Relaxed structures from a DFT study of P on Ga's site at the Ga core of the 90° Shockley partial in GaAs (F-43m)

They can include metastable forms and reference structures, such as a clean host or a free molecule. Learned potentials proposed many of the starting structures, and made any amorphous part.

The defect in the dipole's cell (As288Ga287P, charge +1, net moment 1 μB), relaxed in r2SCAN:
576
Lattice="19.6274 -19.6999 0.0151 21.968 19.6999 -0.0305 0 0 16.0337" pbc="T T T"
As 20.428 -16.827 0.016
Ga 22.71 -15.991 0.018
As 15.675 -13.535 0.02
As 22.614 -13.538 0.01
Ga 17.993 -12.712 0.019
Ga 24.889 -12.675 0.004
As 10.983 -10.262 0.029
As 17.965 -10.251 0.014
Ga 13.313 -9.426 0.005
Ga 20.283 -9.434 0.009
As 20.321 -6.975 0.009
Ga 22.638 -6.153 0.001
Ga 29.484 -6.226 0.011
Ga 8.608 -6.125 0.025
Ga 15.706 -6.145 0.004
As 29.519 -3.787 -0.004
As 36.208 -3.765 0.008
As 15.835 -3.686 0.001
As 22.76 -3.693 -0.001
As 8.518 -3.649 0.026
Ga 3.811 -2.869 0.02
Ga 18.197 -2.869 0.002
As 18.536 -0.424 0.006
Ga 1.123 0.417 0.019
Ga 7.862 0.462 0.048
As 35.44 2.814 0.014
As 21.147 2.872 -0.005
As 14.379 2.99 0.011
Ga 23.483 3.706 -0.01
Ga 37.744 3.702 0.001
Ga 16.665 3.76 0.002
As 30.604 6.096 0.028
As 16.714 6.19 0.005
As 23.588 6.162 -0.004
Ga 32.943 6.943 0.01
Ga 19.011 6.999 -0.005
Ga 25.921 6.972 0
As 19.024 9.443 0.001
As 25.954 9.437 -0.001
Ga 14.431 10.215 0.021
Ga 21.324 10.267 -0.006
Ga 28.281 10.256 0.012
As 21.282 12.721 -0.007
As 28.256 12.728 -0.001
Ga 16.677 13.494 -0.002
Ga 23.585 13.542 -0.009
As 23.478 15.998 -0.017
Ga 18.837 16.807 -0.01
As 3.481 -0.413 0.065
Ga 30.597 3.606 0.073
As 14.399 12.65 0.06
Ga 31.806 -3.01 0.163
Ga 13.926 0.608 0.269
As 32.291 -0.66 0.566
Ga 11.681 0.631 1.278
Ga 12.175 -6.057 1.945
As 12.244 -3.56 1.853
As 28.75 -0.481 1.947
As 34.682 -0.524 1.909
Ga 24.328 0.422 1.93
As 10.976 2.927 1.9
Ga 8.703 7.006 1.938
As 16.979 -16.821 2.024
Ga 19.276 -15.987 2.024
As 19.166 -13.534 2.019
As 26.041 -13.494 1.99
Ga 14.468 -12.751 2.027
Ga 21.466 -12.712 2.015
As 14.465 -10.264 2.018
As 21.434 -10.259 2.011
As 28.311 -10.264 1.978
Ga 30.619 -9.502 1.997
Ga 9.818 -9.401 2.034
Ga 16.798 -9.435 2.021
Ga 23.733 -9.431 2.008
As 30.61 -7.079 1.998
As 16.838 -6.964 2.025
As 23.762 -6.982 2.006
As 9.831 -6.903 2.025
Ga 19.175 -6.152 2.015
Ga 26.067 -6.177 1.997
As 5.031 -3.671 2.029
As 19.303 -3.691 2.021
As 26.155 -3.724 1.995
Ga 21.643 -2.858 2.002
Ga 28.459 -2.938 1.998
Ga 35.106 -2.922 2.023
Ga 14.692 -2.812 1.984
As 21.967 -0.41 1.987
Ga 17.506 0.418 2.035
Ga 39.289 0.422 1.986
As 4.227 2.872 2.005
As 17.724 2.872 2.007
As 24.64 2.869 1.985
Ga 34.171 3.548 2.026
Ga 20.03 3.705 2.002
Ga 27.018 3.66 1.991
Ga 6.463 3.775 1.988
Ga 13.217 3.834 1.974
As 27.092 6.132 1.998
As 34.104 6.059 2.006
As 13.276 6.245 2.001
As 20.131 6.158 2
Ga 29.442 6.933 2.038
Ga 15.583 6.996 2.009
Ga 22.443 6.989 2
As 15.583 9.428 2.02
As 22.475 9.447 2
As 29.465 9.425 2.016
Ga 17.873 10.254 2.006
Ga 24.791 10.27 2.001
As 17.831 12.698 2.004
As 24.765 12.732 1.998
Ga 20.117 13.53 1.998
Ga 27.081 13.565 2.005
As 20.007 15.979 1.988
Ga 22.285 16.816 1.986
As 21.984 19.274 1.983
Ga 32.89 -6.262 2.1
Ga 7.348 -2.799 2.075
As 15.215 -0.404 2.073
Ga 4.661 0.43 2.061
As 31.717 2.746 2.117
As 32.86 -3.836 2.185
As 7.064 -0.339 2.196
Ga 31.024 0.359 2.36
As 11.74 -0.369 3.606
Ga 11.173 -2.757 3.912
Ga 27.632 0.396 3.906
Ga 35.833 0.401 3.888
Ga 9.849 3.817 3.927
As 9.851 6.241 3.935
As 20.434 -16.825 4.027
Ga 22.717 -15.991 4.028
As 15.682 -13.535 4.027
As 22.615 -13.542 4.017
Ga 17.998 -12.713 4.023
Ga 24.9 -12.711 4.011
As 10.981 -10.266 4.032
As 17.97 -10.254 4.021
As 24.864 -10.27 4.007
Ga 27.161 -9.478 3.988
Ga 13.3 -9.388 4.01
Ga 20.287 -9.437 4.016
As 20.323 -6.98 4.015
As 27.16 -7.047 3.997
As 13.32 -6.893 3.989
Ga 29.469 -6.329 3.999
Ga 22.636 -6.153 4.009
Ga 15.678 -6.11 4.026
Ga 8.668 -6.015 4.033
As 29.466 -3.918 3.984
As 36.241 -3.75 4.021
As 22.752 -3.699 4.006
As 15.774 -3.642 4.037
As 8.696 -3.502 4.037
Ga 3.786 -2.881 4.023
Ga 25.069 -2.88 3.996
Ga 18.158 -2.848 4.021
As 3.462 -0.423 4.013
As 25.331 -0.427 3.978
As 38.194 -0.426 3.985
Ga 1.138 0.422 4
Ga 14.04 0.404 4.044
Ga 20.865 0.424 4.023
As 28.152 2.819 4.018
As 35.441 2.845 4.019
As 14.288 2.873 3.954
As 21.155 2.873 4.003
As 7.572 3.002 3.993
Ga 16.587 3.693 4
Ga 23.492 3.702 3.992
Ga 37.756 3.704 3.996
As 16.686 6.144 4.009
As 23.598 6.163 3.998
Ga 32.943 6.935 4.012
Ga 12.142 7.028 4.002
Ga 18.987 6.97 4.003
Ga 25.931 6.982 3.998
As 19.013 9.42 4.004
As 12.135 9.45 4.004
As 25.971 9.454 4
Ga 14.443 10.214 4.03
Ga 21.313 10.254 4.004
Ga 28.302 10.292 4.01
As 21.274 12.708 4.002
As 28.305 12.779 4.002
Ga 16.692 13.505 4.015
Ga 23.575 13.531 4
As 23.461 15.986 3.992
Ga 18.867 16.82 3.997
As 18.512 -0.405 4.082
Ga 30.584 3.588 4.112
As 30.601 6.083 4.066
As 14.424 12.64 4.061
Ga 31.683 -3.039 4.196
Ga 8.068 0.618 4.296
As 31.176 -0.636 4.708
Ga 10.311 0.616 5.308
As 28.871 -0.624 5.744
As 34.834 -0.464 5.925
As 10.949 2.93 5.893
As 16.97 -16.823 6.036
Ga 19.272 -15.993 6.034
As 19.164 -13.537 6.029
As 26.044 -13.497 6.024
Ga 14.505 -12.696 6.028
Ga 21.467 -12.718 6.024
As 21.432 -10.264 6.021
As 28.312 -10.251 5.994
As 14.479 -10.222 6.017
Ga 30.614 -9.471 6.022
Ga 9.816 -9.401 6.033
Ga 16.811 -9.42 6.022
Ga 23.733 -9.441 6.012
As 16.847 -6.959 6.018
As 23.757 -6.993 6.013
As 30.61 -7.046 6.027
As 9.826 -6.906 6.033
Ga 26.064 -6.204 6.005
Ga 12.167 -6.052 6.012
Ga 19.182 -6.149 6.018
As 26.134 -3.759 6.003
As 5 -3.706 6.019
As 19.306 -3.694 6.015
As 12.221 -3.561 6.005
Ga 28.436 -3.025 5.969
Ga 21.644 -2.863 6.01
Ga 35.094 -2.927 6.012
Ga 7.3 -2.82 6.017
As 21.964 -0.416 6.023
Ga 24.287 0.437 5.997
Ga 39.324 0.425 5.977
As 4.229 2.879 6.016
As 17.693 2.867 6.01
As 24.62 2.88 6.005
Ga 13.237 3.727 5.963
Ga 20.016 3.692 6.003
Ga 26.982 3.694 5.993
Ga 34.251 3.686 6.038
Ga 6.484 3.767 6.015
As 20.124 6.15 6.007
As 13.264 6.17 5.987
As 27.079 6.156 6.01
As 34.156 6.152 6.018
Ga 8.704 7.017 5.953
Ga 15.563 6.972 6.012
Ga 22.439 6.976 6.002
Ga 29.426 6.961 6.041
As 15.578 9.411 6.03
As 22.47 9.434 6.006
As 29.457 9.442 6.021
Ga 17.874 10.233 6.009
Ga 24.786 10.252 6.005
As 17.842 12.676 6.007
As 24.752 12.712 6.002
Ga 20.123 13.53 6.008
Ga 27.065 13.538 6
As 20.019 15.983 6.002
Ga 22.299 16.823 6.003
As 22.038 19.286 5.999
Ga 32.906 -6.274 6.077
As 32.877 -3.844 6.14
Ga 14.63 -2.781 6.059
As 6.747 -0.408 6.088
Ga 4.47 0.418 6.056
Ga 17.309 0.427 6.075
As 31.922 2.814 6.133
As 14.903 -0.33 6.204
Ga 32.588 0.427 6.402
As 10.201 -0.378 7.622
Ga 10.811 -2.766 7.91
As 25.496 -0.423 7.928
Ga 27.893 0.412 7.868
Ga 35.937 0.381 7.905
Ga 9.861 3.798 7.889
As 9.843 6.221 7.949
As 20.437 -16.824 8.042
Ga 22.72 -15.99 8.03
As 15.678 -13.529 8.034
As 22.624 -13.536 8.029
Ga 17.997 -12.708 8.033
Ga 24.904 -12.679 8.019
As 10.98 -10.252 8.042
As 17.967 -10.247 8.029
As 24.881 -10.237 8.019
Ga 13.306 -9.403 8.027
Ga 20.285 -9.432 8.024
Ga 27.184 -9.437 8.002
As 20.322 -6.973 8.023
As 27.205 -6.992 8.012
As 13.341 -6.918 8.008
Ga 22.64 -6.151 8.017
Ga 29.51 -6.2 8.026
Ga 8.594 -6.123 8.035
Ga 15.696 -6.135 8.025
As 36.232 -3.788 8.006
As 8.507 -3.661 8.032
As 15.817 -3.677 8.019
As 22.762 -3.692 8.013
As 29.567 -3.746 8.014
Ga 3.814 -2.872 8.038
Ga 18.181 -2.864 8.023
Ga 25.084 -2.865 7.999
As 18.5 -0.419 8.031
As 38.244 -0.434 7.986
Ga 7.917 0.409 8.049
Ga 20.833 0.425 8.008
As 35.45 2.822 8.03
As 7.632 2.881 7.987
As 21.139 2.872 8.012
As 28.19 2.852 7.971
As 14.354 2.999 8.005
Ga 23.476 3.707 8.007
Ga 37.758 3.71 8.017
Ga 16.646 3.754 8.015
As 30.605 6.1 8.04
As 16.712 6.187 8.017
As 23.583 6.162 8.013
Ga 12.143 6.995 7.982
Ga 19.009 6.996 8.012
Ga 25.916 6.971 8.016
Ga 32.941 6.954 8.02
As 12.138 9.419 7.996
As 19.024 9.441 8.018
As 25.949 9.434 8.015
Ga 14.436 10.216 8.033
Ga 21.324 10.264 8.012
Ga 28.275 10.253 8.026
As 21.284 12.717 8.014
As 28.248 12.721 8.012
Ga 16.693 13.474 8.007
Ga 23.586 13.539 8.01
As 23.481 15.994 8.007
Ga 18.855 16.801 8.005
As 3.483 -0.417 8.112
Ga 1.141 0.42 8.069
Ga 30.599 3.61 8.082
As 14.408 12.65 8.072
Ga 31.882 -3.016 8.203
Ga 13.897 0.62 8.313
As 32.442 -0.627 8.697
Ga 11.613 0.668 9.295
As 34.715 -0.613 9.779
As 12.219 -3.508 9.898
As 28.776 -0.476 9.934
Ga 24.326 0.424 9.94
As 10.974 2.975 9.879
As 16.982 -16.817 10.042
Ga 19.282 -15.983 10.041
As 19.166 -13.531 10.035
As 26.049 -13.514 10.011
Ga 14.468 -12.747 10.039
Ga 21.467 -12.71 10.026
As 14.464 -10.26 10.03
As 21.436 -10.257 10.025
As 28.309 -10.263 10.004
Ga 30.618 -9.508 10.012
Ga 9.819 -9.397 10.05
Ga 16.798 -9.434 10.035
Ga 23.737 -9.429 10.02
As 30.607 -7.085 10.017
As 16.838 -6.964 10.037
As 23.767 -6.98 10.019
As 9.828 -6.897 10.036
Ga 19.176 -6.153 10.029
Ga 26.074 -6.174 10.011
Ga 12.166 -6.024 9.985
As 5.03 -3.674 10.049
As 19.304 -3.692 10.031
As 26.165 -3.72 10.004
Ga 35.107 -3.031 10.026
Ga 21.642 -2.858 10.013
Ga 28.471 -2.933 10.011
Ga 14.68 -2.815 10.011
As 21.965 -0.41 9.997
Ga 39.272 0.428 10.012
As 4.238 2.871 10.024
As 17.717 2.87 10.02
As 24.639 2.87 9.998
Ga 34.156 3.564 10.028
Ga 6.485 3.747 9.955
Ga 20.026 3.704 10.02
Ga 27.017 3.662 10.005
Ga 13.222 3.851 9.971
As 27.092 6.134 10.013
As 34.101 6.07 10.016
As 20.128 6.158 10.019
As 13.278 6.257 10.01
Ga 8.702 7.01 9.953
Ga 15.587 6.998 10.02
Ga 22.44 6.987 10.019
As 15.586 9.428 10.035
As 22.474 9.444 10.02
As 29.465 9.429 10.029
Ga 17.876 10.251 10.024
Ga 24.79 10.266 10.019
As 17.832 12.695 10.027
As 24.764 12.729 10.018
Ga 20.118 13.526 10.018
Ga 27.081 13.56 10.02
As 20.006 15.978 10.013
Ga 22.285 16.815 10.007
As 21.967 19.272 10.015
Ga 32.894 -6.303 10.12
Ga 7.348 -2.813 10.075
As 15.169 -0.403 10.12
Ga 4.663 0.431 10.098
Ga 17.479 0.417 10.072
As 31.707 2.765 10.136
Ga 29.441 6.938 10.05
As 32.856 -3.877 10.229
As 7.081 -0.347 10.213
Ga 31.031 0.381 10.411
As 11.663 -0.305 11.755
Ga 27.65 0.392 11.908
Ga 35.684 0.403 11.946
Ga 9.857 3.821 11.88
As 20.437 -16.823 12.044
Ga 22.719 -15.984 12.037
As 15.672 -13.544 12.039
As 22.611 -13.538 12.032
Ga 17.992 -12.719 12.037
Ga 24.896 -12.712 12.018
As 10.981 -10.266 12.047
As 17.967 -10.259 12.034
As 24.862 -10.272 12.021
Ga 27.157 -9.478 12.01
Ga 13.302 -9.396 12.025
Ga 20.285 -9.441 12.029
As 20.324 -6.983 12.027
As 27.156 -7.048 12.016
As 13.327 -6.899 12.002
Ga 29.466 -6.336 12.019
Ga 22.637 -6.154 12.021
Ga 15.686 -6.119 12.043
As 29.456 -3.924 12
As 15.787 -3.651 12.048
As 22.755 -3.699 12.014
Ga 3.785 -2.885 12.04
Ga 18.171 -2.853 12.035
Ga 25.071 -2.878 12.004
Ga 11.114 -2.768 11.972
As 3.448 -0.428 12.033
As 25.343 -0.426 11.981
As 38.077 -0.431 11.955
Ga 1.12 0.422 12.025
Ga 20.877 0.423 12.036
As 28.152 2.82 12.032
As 14.296 2.888 11.957
As 21.158 2.873 12.017
As 35.414 2.852 12.022
As 7.584 3.026 12.02
Ga 16.606 3.698 12.019
Ga 23.495 3.701 12.008
Ga 37.748 3.695 12.007
As 16.683 6.146 12.025
As 9.853 6.238 11.961
As 23.599 6.162 12.015
Ga 32.941 6.935 12.03
Ga 12.147 7.021 12.014
Ga 18.988 6.972 12.024
Ga 25.932 6.979 12.016
As 12.131 9.442 12.023
As 19.011 9.421 12.026
As 25.971 9.451 12.018
Ga 14.443 10.197 12.049
Ga 21.312 10.253 12.024
Ga 28.302 10.285 12.027
As 21.272 12.707 12.023
As 28.302 12.772 12.02
Ga 16.685 13.492 12.039
Ga 23.574 13.529 12.018
As 23.459 15.984 12.013
Ga 18.844 16.816 12.01
Ga 8.668 -6.043 12.05
As 36.225 -3.759 12.061
As 8.673 -3.527 12.054
As 18.524 -0.409 12.096
Ga 14.041 0.439 12.11
Ga 30.574 3.608 12.133
As 30.596 6.096 12.081
As 14.421 12.621 12.087
Ga 31.67 -3.049 12.227
Ga 7.975 0.66 12.325
As 31.144 -0.644 12.702
P 10.311 0.675 13.426
As 28.856 -0.636 13.762
As 10.924 2.91 13.889
As 16.955 -16.826 14.047
Ga 19.263 -15.997 14.046
As 19.154 -13.541 14.045
As 26.035 -13.485 14.039
Ga 14.503 -12.708 14.045
Ga 21.457 -12.72 14.04
As 21.425 -10.266 14.037
As 28.308 -10.261 14.014
As 14.482 -10.236 14.028
Ga 30.61 -9.481 14.041
Ga 16.813 -9.429 14.037
Ga 23.725 -9.443 14.025
As 30.599 -7.059 14.047
As 16.855 -6.968 14.032
As 23.749 -6.995 14.027
Ga 19.188 -6.155 14.032
Ga 26.054 -6.207 14.021
Ga 12.177 -6.084 14.028
As 26.117 -3.761 14.016
As 4.999 -3.708 14.038
As 19.318 -3.699 14.028
As 12.253 -3.585 14
Ga 28.418 -3.038 13.987
Ga 7.307 -2.855 14.037
Ga 21.654 -2.865 14.023
Ga 35.059 -2.922 14.049
As 34.751 -0.465 13.995
As 21.984 -0.418 14.031
Ga 24.306 0.433 14.008
Ga 39.235 0.416 13.978
As 4.227 2.887 14.029
As 17.705 2.869 14.029
As 24.624 2.878 14.021
Ga 13.298 3.689 13.997
Ga 20.027 3.694 14.02
Ga 26.985 3.689 14.013
Ga 6.473 3.789 14.046
As 13.238 6.139 14.009
As 34.153 6.145 14.034
As 20.128 6.151 14.024
As 27.081 6.153 14.027
Ga 8.701 7.009 13.977
Ga 15.554 6.95 14.034
Ga 22.443 6.977 14.02
As 22.473 9.435 14.024
As 29.458 9.442 14.04
Ga 17.864 10.228 14.03
Ga 24.789 10.252 14.023
As 17.829 12.675 14.035
As 24.754 12.713 14.02
Ga 20.111 13.531 14.024
Ga 27.069 13.534 14.019
As 20.002 15.988 14.018
Ga 22.284 16.824 14.015
As 21.975 19.284 13.995
Ga 9.819 -9.412 14.054
As 9.83 -6.915 14.053
Ga 32.895 -6.286 14.097
Ga 14.666 -2.788 14.072
As 6.772 -0.426 14.114
Ga 4.472 0.432 14.05
Ga 17.346 0.426 14.091
As 31.9 2.827 14.142
Ga 34.232 3.678 14.064
Ga 29.426 6.961 14.064
As 15.567 9.392 14.052
As 32.852 -3.862 14.167
As 14.944 -0.336 14.222
Ga 32.471 0.428 14.426
As 10.168 -0.361 15.593
Ga 10.852 -2.841 15.888
As 25.499 -0.426 15.949
Ga 27.899 0.404 15.898
As 24.868 -10.238 16.032
Ga 27.171 -9.447 16.019
As 27.183 -7.008 16.028
As 13.357 -6.947 16.015
Ga 25.082 -2.867 16.021
As 38.203 -0.434 16.01
Ga 20.86 0.424 16.018
Ga 35.873 0.354 16.014
As 28.19 2.846 15.992
As 7.595 2.912 16.025
Ga 9.843 3.758 15.982
As 9.848 6.19 15.96
Ga 12.143 6.984 16.013
As 12.134 9.41 16.014
